Computed values

Compound, Symmetry, Theory, Mean distance from the Zn site to its 3 nearest neighbours [Å]
monoclinic S4 Sn1 Zn3, "Pm, monoclinic", rev-vdW-DF2, 2.306